zirconium nitride (Fm-3m), bound C–vacancy pair, with the vacancy on the N site,, 6-fold Zr-coordinated C, relative to the defect-free host, chemical potentials of diamond and pure N / DFT-r2SCAN (remark: not checked against measurements) / solution energy (without zero-point energy): 1.39 eV
amorphous Cu50Ta50 with one added Ti atom, relaxed from the largest voids, site-averaged / PBEsol on r²SCAN geometries (remark: not checked against measurements; a learned potential made the glass) / solution energy (against bulk Ti): 0.43 eV
one Zn interstitial in carbon-doped oxide (SiCOH) with a methyl-to-Si ratio of 1/3, +1 charge state, Fermi level at the middle of the gap, averaged over supercells using the most stable site in each / r²SCAN+rVV10 on r²SCAN geometries (remark: not checked against measurements; the glass is a bond-switching model) / solution energy (against bulk Zn): 2.33 eV / solution energy (against a free Zn atom): 0.64 eV
amorphous phase of Si3N4, one Ne atom, most favorable site in one cell, center to nearest glass atom 2.69 Å before insertion, shortest contact after insertion 2.72 Å for Ne–N / r²SCAN on r²SCAN+rVV10 geometries (remark: not checked against measurements; a learned potential made the glass) / solution energy (from the free gas, negative if bound): 0.22 eV
an extra Ta atom in amorphous WSi2, relaxed from the largest voids, mean over sites / PBEsol on r²SCAN geometries (remark: not checked against measurements; a learned potential made the glass) / solution energy (against bulk Ta): -0.55 eV
amorphous Ta4N5 with one added Cu atom, relaxed from the largest voids, site-averaged / PBEsol on r²SCAN geometries (remark: not checked against measurements; a learned potential made the glass; the glass settled further at some sites) / solution energy (against bulk Cu): 0.78 eV
titanium disilicide (Fddd), substitutional Mn impurity at the Si site / DFT-r2SCAN (remark: not checked against measurements) / solution energy (against bulk Mn and bulk Si): 1.25 eV
interstitial metal impurity, In, in hydrogenated amorphous Si with 10 at.% H, +1 charge state, Fermi level at the middle of the gap, averaged over supercells using the most stable site in each / r²SCAN+rVV10 on r²SCAN geometries (remark: not checked against measurements; a learned potential made the glass) / solution energy (against bulk In): -0.31 eV / solution energy (against a free In atom): -2.96 eV
SiOₓ glass (x = 1.5, simulated as Si44O66), one H2 molecule, most favorable site in one cell, center to nearest glass atom 2.98 Å before insertion, shortest contact after insertion 2.61 Å for H–O / rev-vdW-DF2 on r²SCAN+rVV10 geometries (remark: not checked against measurements; the glass is a bond-switching model) / solution energy (from the free gas, negative if bound): -0.14 eV
densified amorphous SiO2, one Kr atom, at one cell's lowest site, centred 2.42 Å from the nearest atom of the undisturbed glass, closest contact Kr to O 2.82 Å / PBE0-D3(BJ) on r²SCAN+rVV10 geometries (remark: not checked against measurements; the glass is a bond-switching model) / solution energy (from the free gas, negative if bound): 0.60 eV
additional lanthanum atom in an amorphous SiBCN matrix containing 8% hydrogen, +3 charge state, Fermi level at the middle of the gap, averaged over supercells using the most stable site in each / DD-PBE0 on r²SCAN geometries (remark: not checked against measurements; the glass is a bond-switching model; the guest binds to a flaw of the glass in some cells; the glass settled further in some cells; this method may prefer other sites) / solution energy (against a free La atom): -6.15 eV
added Zn atom in a-SiCN:H (H content 39 at.%), charge 0 e, most stable site in each amorphous cell, cell-averaged / DD-PBE0 on r²SCAN geometries (remark: not checked against measurements; the glass is a bond-switching model) / solution energy (against a free Zn atom): -0.41 eV